Computed values

GePb2Sn in R-3m, rhombohedral was studied in DFT (PBEsol), where its a equals 4.605 Å, its length of lattice vector c equals 45.52 Å, its mass density equals 7.218 g cm⁻³ and its average nearest-neighbor distance ⟨dNN⟩ equals 2.751 Å.